First-principles data

crystal, space group, method, remark, result, experimental value
alpha-magnesium sulfate, -, GW (G0W0 from r2SCAN), -, calculated minimum direct energy gap 9.80 eV; QP weight at the VBM 0.82; quasi-particle pole strength at the conduction band bottom 0.87, -
SnO, Cmce, GW (G0W0 from r2SCAN), -, calculated minimum direct energy gap 2.74 eV; QP weight at the VBM 0.76; quasi-particle pole strength at the conduction band bottom 0.80; calculated E_gap with SO coupling 2.33 eV; calculated spin-orbit-corrected direct band-gap energy 2.72 eV, "SnO (P4/nmm): smallest direct gap = 2.27 eV, band gap = 0.7 eV"
PtBr2, R-3m, HSE06 hybrid DFT, -, calculated minimum direct energy gap 2.66 eV; calculated E_gap with SO coupling 2.43 eV; calculated spin-orbit-corrected direct band-gap energy 2.43 eV, -
CoH10As4O16, P-1, HSE06 hybrid DFT, -, calculated minimum direct energy gap 4.25 eV, -
SnNiLiO4, Imma, HSE06 hybrid DFT, -, calculated minimum direct energy gap 2.38 eV; calculated E_gap with SO coupling 2.05 eV, -
K2AgU3S8, Cm, HSE06 hybrid DFT, -, calculated minimum direct energy gap 1.01 eV, -
PaCeAsN2, I4mm, HSE06 hybrid DFT, -, calculated minimum direct energy gap 0.83 eV; calculated E_gap with SO coupling 0.50 eV; calculated spin-orbit-corrected direct band-gap energy 0.59 eV, -
TaAgTl2S4, P2_1/c, HSE06 hybrid DFT, -, calculated minimum direct energy gap 2.82 eV; calculated E_gap with SO coupling 2.74 eV; calculated spin-orbit-corrected direct band-gap energy 2.76 eV, -
Sr2CsBr5, Immm, HSE06 hybrid DFT, -, calculated minimum direct energy gap 5.15 eV; calculated E_gap with SO coupling 5.06 eV, -
PuMg2RbCl8, P-1, HSE06 hybrid DFT, -, calculated minimum direct energy gap 3.66 eV, -
C14H15Cl2HgN3, P-1, r2SCAN+rVV10, -, calculated minimum direct energy gap 1.93 eV; calculated E_gap with SO coupling 1.90 eV, -
RuSrLiF6, P312, r2SCAN meta-GGA, -, calculated minimum direct energy gap 0.88 eV, -
SrGeTeO6, P312, r2SCAN meta-GGA, -, calculated minimum direct energy gap 4.20 eV; calculated E_gap with SO coupling 4.00 eV, -
SnMn2CsBr8, P-3, HSE06 hybrid DFT, -, calculated minimum direct energy gap 1.36 eV; calculated E_gap with SO coupling 0.61 eV, -
C15H8Cl4N2O, P-1, HSE06 hybrid DFT, -, calculated minimum direct energy gap 3.34 eV; calculated E_gap with SO coupling 3.31 eV, -
C6H12MnN8O2, C2/c, HSE06 hybrid DFT, -, calculated minimum direct energy gap 2.75 eV, -
PbAg2F4, I4_1/amd, HSE06 hybrid DFT, -, calculated minimum direct energy gap 4.02 eV; calculated E_gap with SO coupling 3.81 eV; calculated spin-orbit-corrected direct band-gap energy 3.89 eV, -
Cs3HoY2Se6, C2/m, HSE06 hybrid DFT, 4f levels left out, calculated minimum direct energy gap 3.07 eV, -
NiN8H12O6, P-3c1, HSE06 hybrid DFT, -, calculated minimum direct energy gap 4.43 eV, -
ZrTl3K3O8, R-3m, HSE06 hybrid DFT, -, calculated minimum direct energy gap 2.31 eV; calculated E_gap with SO coupling 2.18 eV; calculated spin-orbit-corrected direct band-gap energy 2.30 eV, -
Na3CsI4, Cmmm, HSE06 hybrid DFT, -, calculated minimum direct energy gap 4.33 eV; calculated E_gap with SO coupling 4.00 eV; calculated spin-orbit-corrected direct band-gap energy 4.00 eV, -
CeKTe2, R-3m, r2SCAN+rVV10, -, calculated minimum direct energy gap 1.00 eV; calculated E_gap with SO coupling 0.93 eV, -
Al2SnO4F2, Pnma, HSE06 hybrid DFT, -, calculated minimum direct energy gap 4.95 eV; calculated E_gap with SO coupling 4.95 eV; calculated spin-orbit-corrected direct band-gap energy 4.95 eV, -
TiUK2O6, Fm-3m, HSE06 hybrid DFT, -, calculated minimum direct energy gap 3.62 eV; calculated E_gap with SO coupling 3.24 eV; calculated spin-orbit-corrected direct band-gap energy 3.38 eV, -